[TASK] ordered NaI1.5Br0.5 (space group C2/m, monoclinic) (remark: doubtful): mean electron effective mass = 0.75 m_e
[DFT (LDA)] MgZn5S5Se (space group P3m1, trigonal): mean electron effective mass = 0.15 m_e
[DFT-PBEsol] AgAlGeSe4 (space group I-4): mean electron effective mass = 0.16 m_e
[hybrid DFT (HSE06)] GeSe2 (space group I-42d, tetragonal), +1.6% biaxial strain in the (001) plane: mean electron effective mass = 0.70 m_e
[TASK] CsTlMg2Sb2 (cesium thallium magnesium antimonide) (space group P-3m1, trigonal): mean electron effective mass = 0.19 m_e
[DFT (r2SCAN)] ScCuS2 (scandium copper sulfide) (space group R-3m, rhombohedral): mean electron effective mass = 0.75 m_e
[DFT (r2SCAN)] B2SbAs (space group Cm), +3% uniaxial strain along [100]: mean electron effective mass = 0.29 m_e
[DFT (r2SCAN)] ordered Mg0.5Cd0.5S0.5Te0.5 (space group R3m, rhombohedral): mean electron effective mass = 0.19 m_e
[vdW-DF-cx] InGa5Te3Se3 (space group Cm, monoclinic), +1% biaxial strain in the (001) plane: mean electron effective mass = 0.26 m_e
[r2SCAN+rVV10] FeNb2O6 (iron niobium oxide) (space group P42/mnm, tetragonal) (remark: doubtful: the gap is so narrow that the bands may be inverted): mean electron effective mass = 1.35 m_e
[rev-vdW-DF2] ordered As2Te1.5S1.5 (space group Cm, monoclinic), +1.2% biaxial strain in the (001) plane: mean electron effective mass = 0.22 m_e
[SOGGA11] C10H6O6 (space group C2/c), at 6 GPa: mean electron effective mass = 2.37 m_e
[r2SCAN+D3(BJ)] MgCdPb2O4 (space group Pmm2): mean electron effective mass = 0.66 m_e
[hybrid DFT (HSE06)] powellite (CaMoO4), +0.8% biaxial strain in the (100) plane: mean electron effective mass = 2.31 m_e
[DFT (r2SCAN)] CdSnP2 (cadmium tin phosphide) (space group P-4m2, tetragonal): mean electron effective mass = 0.05 m_e; vs experiment: CdSnP2 (I-42d): electron mass 0.035 m_e (density-of-states)
[r2SCAN+D3(BJ)] C6H5FN2 (space group P-1, triclinic) (remark: doubtful): mean electron effective mass = 5.38 m_e
[DFT (r2SCAN)] K5AgO2Te (space group P4/mmm, tetragonal): mean electron effective mass = 1.13 m_e
[DFT (LDA)] Hf2Sn3S4Se6 (space group P3m1, trigonal), +0.75% biaxial strain in the (0001) plane: mean electron effective mass = 0.52 m_e
[SCAN] Rb3SbO4 (space group Imm2, orthorhombic), on the lattice of Cs3SbO4: mean electron effective mass = 0.48 m_e
[HSE06+D3] N (space group C2/m), at 1.5 GPa: mean electron effective mass = 1.72 m_e
[DFT (r2SCAN)] corundum-type Mg4Ta2O9, at 6 GPa: mean electron effective mass = 1.25 m_e
[DFT-PBEsol] BaSr3Ti4O12 (space group Amm2): mean electron effective mass = 0.57 m_e
[DFT (LDA)] C18H8N4O2 (space group C2/m), at 1 GPa (remark: doubtful): mean electron effective mass = 1.14 m_e
[r2SCAN+D3(BJ)] Cd2Pb2SSe2Te (space group Amm2) (remark: doubtful): mean electron effective mass = 0.36 m_e
[DFT (r2SCAN)] Sr3PbO4 (space group Pm-3m): mean electron effective mass = 0.35 m_e
[DFT (r2SCAN)] CdZnTe2 (space group Pna21), -3.6% uniaxial strain along [001], other dimensions held: mean electron effective mass = 0.11 m_e
[DFT (r2SCAN)] Li4CdN2 (space group C2/m), +2.4% biaxial strain in the (0001) plane (remark: doubtful): mean electron effective mass = 0.62 m_e
[vdW-DF] LuHI2 (space group P63/mmc, hexagonal): mean electron effective mass = 0.73 m_e
[DFT-PBEsol] Be2Zn5Se2Te5 (space group R3m, rhombohedral): mean electron effective mass = 0.14 m_e
[DFT-PBEsol] Cs3NbO8 (space group I-42m): mean electron effective mass = 1.73 m_e
[r2SCAN+SOC] Rb2MgCl2Br2 (space group I4/mmm, tetragonal): mean electron effective mass = 0.38 m_e
[DFT (LDA)] TlInB2O6 (space group R-3, rhombohedral), -3% biaxial strain in the (11-20) plane: mean electron effective mass = 0.49 m_e